| Formula | Symmetry | Case | Theory | Remark | Result | experiment |
|---|---|---|---|---|---|---|
| InSbSe<sub>3</sub> | R3m, No. 160 | - | PBE+D3(BJ) | - | hole mass (harmonic mean over directions) 0.377 m_e; shear modulus (Hill average) 17.20 GPa; Young's modulus (Hill average) 44.82 GPa; elastic constant C11 83.55 GPa; elastic constant C12 35.52 GPa | - |
| YAlO<sub>3</sub> | R-3c, No. 167 | - | DFT-PBEsol | - | hole mass (harmonic mean over directions) 0.935 m_e | - |
| pyrargyrite Ag<sub>3</sub>SbS<sub>3</sub> | - | under an applied pressure of 1.5 GPa | DFT-PBE | - | hole mass (harmonic mean over directions) 0.477 m_e | - |
| ordered AlP<sub>0.25</sub>Sb<sub>0.75</sub> | Pmm2, No. 25 | +1% equibiaxial strain in (001) | DFT (r2SCAN) | doubtful | hole mass (harmonic mean over directions) 0.349 m_e | - |
| ordered Sc<sub>0.5</sub>Al<sub>0.5</sub>BN<sub>2</sub> | P1, No. 1 | P1 atomic arrangement with 67% mixed pairs | optB86b-vdW | - | hole mass (harmonic mean over directions) 1.226 m_e | - |
| α-BiB<sub>3</sub>O<sub>6</sub> | - | +0.75% equibiaxial strain in (100) | mBJ | doubtful | hole mass (harmonic mean over directions) 1.570 m_e | - |
| LiAgF2 | Cm | -1.6% uniaxial strain along [100] | DFT-PBEsol | doubtful: the differences between the cells may be largely numerical noise or rounding | hole mass (harmonic mean over directions) 5.958 m_e | - |
| MgZn<sub>6</sub>O<sub>7</sub> | Imm2, No. 44 | +2% equibiaxial strain in (001) | r2SCAN+D4 | - | hole mass (harmonic mean over directions) 0.679 m_e | - |
| wurtzite BP | - | -0.5% equibiaxial strain in (0001) | DFT (LDA) | - | hole mass (harmonic mean over directions) 0.376 m_e; energy relative to the unstrained cell 0.874 meV/atom; mean in-plane stress, positive in tension -2.492 GPa | - |
| ordered Mg<sub>0.25</sub>Cd<sub>0.5</sub>Hg<sub>0.25</sub>Se | Pmm2, No. 25 | +3% strain along the [010] axis, no transverse cell relaxation | DFT-PBE | - | hole mass (harmonic mean over directions) 0.163 m_e; energy relative to the unstrained cell 5.054 meV/atom; uniaxial stress, positive in tension 1.946 GPa | - |
| Cd<sub>2</sub>MgS<sub>3</sub> | P3m1, No. 156 | - | LDA (VWN) | - | hole mass (harmonic mean over directions) 0.374 m_e | - |
| Mo4SSe7 | Cm | +1.6% uniaxial strain along [010] | PBE+D3(BJ) | - | hole mass (harmonic mean over directions) 0.855 m_e; energy relative to the unstrained cell 2.530 meV/atom; uniaxial stress, positive in tension 2.675 GPa | - |
| bronze-phase TiO<sub>2</sub> | - | - | DFT-PBEsol | doubtful | hole mass (harmonic mean over directions) 3.810 m_e | TiO2 (anatase, I41/amd): hole mass = 0.8 m_e (298 K) |
| MgTaNbO6 | P-421m | +3% biaxial strain in the (100) plane, other dimensions held | DFT-PBEsol | - | hole mass (harmonic mean over directions) 2.130 m_e; energy relative to the unstrained cell 26.12 meV/atom; mean in-plane stress, positive in tension 11.50 GPa | - |
| ordered Ge<sub>0.5</sub>Sn<sub>0.5</sub>AlO<sub>3</sub> | R3, No. 146 | - | DFT-PBE | - | hole mass (harmonic mean over directions) 1.895 m_e | - |
| ordered In<sub>0.5</sub>Ga<sub>0.5</sub>N | Cm, No. 8 | [100]–[010] shear strain: +1.8% | DFT-PBEsol | - | hole mass (harmonic mean over directions) 0.174 m_e; energy relative to the unstrained cell 0.903 meV/atom; shear stress 1.209 GPa | - |
| Cd<sub>3</sub>In<sub>2</sub>GeO<sub>8</sub> | Cm, No. 8 | - | PW91 | doubtful | hole mass (harmonic mean over directions) 5.438 m_e | - |
| Y<sub>2</sub>O<sub>3</sub> | R-3c, No. 167 | -2.4% equibiaxial strain in (11-20) | WC | doubtful | hole mass (harmonic mean over directions) 1.642 m_e | - |
| ordered Sn<sub>0.75</sub>Si<sub>0.25</sub>O<sub>2</sub> | P2/m, No. 10 | under an applied pressure of 10 GPa | DFT (r2SCAN) | - | hole mass (harmonic mean over directions) 1.564 m_e | - |
| ordered Ge<sub>0.7</sub>Si<sub>0.3</sub> | Imm2, No. 44 | - | DFT-PBE | - | hole mass (harmonic mean over directions) 0.101 m_e | - |
| NaLuTi2O6 | Amm2 | at 2.5 GPa | DFT-PBE | - | hole mass (harmonic mean over directions) 1.543 m_e | - |
| ordered Mg<sub>0.5</sub>Zn<sub>0.5</sub>Sn<sub>2</sub>O<sub>5</sub> | Amm2, No. 38 | +2% biaxial strain in (001), no Poisson relaxation | DFT-PBEsol | doubtful | hole mass (harmonic mean over directions) 1.657 m_e | - |
| Pb<sub>2</sub>ZnSeTe<sub>2</sub> | P3m1, No. 156 | - | DFT-PBE | - | hole mass (harmonic mean over directions) 0.549 m_e | - |
| Cs<sub>2</sub>CuInCl<sub>6</sub> | P-3m1, No. 164 | - | DFT (LDA) | doubtful | hole mass (harmonic mean over directions) 5.896 m_e | - |